GaN, Li(Ga) defect, charge 0, spin 1, about Cs symmetry, nucleus: Ga with 4 N at 1.89 to 1.97 Å, 3.86 Å from the atom with the most spin, mean of 2 alike | r2SCAN on HSE06 geometries | ⁶⁹Ga quadrupole coupling constant -17.0 MHz | net spin within the atom's Voronoi cell -0.002 electrons
clean W(110), reaction HfCp(NMe2)3 → Hf(C5H5)(NMe2)2* + NMe2* (HfCp(NMe2)3 = (cyclopentadienyl)tris(dimethylamido)hafnium) at a full inhibitor layer of ethanethiol (bound by EtSH → C2H5S* + ½ H2; 6.1 per nm²), less one molecule per cell,, lateral cell area 1.48 nm², under 10 Pa of gas | transition-state theory on r2SCAN+rVV10 (remark: not checked against measurements; from a constrained structure, not a true saddle; the final products' energy is unknown; the inhibitors move aside, over an unknown barrier; with estimated vibrations) | base-10 logarithm of the per-site net rate in s⁻¹ at 150 °C, assuming no competing reactions -40.1 | base-10 logarithm of the per-site net rate in s⁻¹ at 250 °C, assuming no competing reactions -33.8 | base-10 logarithm of the per-site net rate in s⁻¹ at 350 °C, assuming no competing reactions -29.5
Al2SiO5 on GaN(0001), Si atom (bonded to 3 O at 1.58 to 1.62 Å and 1 N at 1.76 Å; 0.7 Å into the amorphous Al2SiO5 from the interface at the N face (000-1) of GaN) in a stack | HSE (remark: one small model of the interface) | ground-state IAO charge of Si 1.72 e
CuAu-I ordered In0.5Ga0.5As (P-4m2), zirconium diffusing interstitially, an ordered alloy, path: the lowest for long-range travel within one plane, charge +2 | HSE (remark: not checked against measurements) | lowest eigenvalue of the saddle-point elastic dipole tensor relative to the orientation-averaged ground state (positive for lattice expansion) -6.2 eV | middle eigenvalue of ΔP = P_saddle − ⟨P_ground state⟩, with ⟨ ⟩ the average over orientations (positive for lattice expansion) -3.0 eV | ΔP_max, largest principal elastic dipole of the transition state after subtracting the orientation-averaged ground-state dipole (positive for dilatation of the crystal) 0.0 eV